Formula	Case	Functional	Remark	Result
GeSe2 in non-crystalline form	reaction Ge-Se + H2O → Ge-OH + H-Se of one molecule with one Ge-Se bond, encounter complex before reaction at one typical 2.39 Å bond, first shell of attacked Ge: 4 Se, of departing Se: 2 Ge, angle at Se 78°	r2SCAN+rVV10	a learned potential made the glass	leaving-group distance d(Ge–Se_lg) at the attacked Ge 2.38 Å; Ge(attacked)–O(molecule) distance 5.79 Å; O–H distance (O from the molecule, H the transferred atom) 0.97 Å; leaving Se–transferred H separation 5.97 Å
GeSe in non-crystalline form	reaction Ge-Se + NH3 → Ge-NH2 + H-Se of one molecule with one Ge-Se bond, at one 2.4 Å bond picked as typical, with the attacked Ge bonded to 2 Se and 2 Ge, and the leaving Se to 2 Ge at an angle of 96° to the bond, at the transition state	r2SCAN+rVV10	a learned potential made the glass; the highest of 2 saddles; the attacked bond doesn't fully break	leaving-group distance d(Ge–Se_lg) at the attacked Ge 3.87 Å; Ge(attacked)–N(molecule) distance 1.91 Å; N–H distance (N from the molecule, H the transferred atom) 4.19 Å; leaving Se–transferred H separation 1.53 Å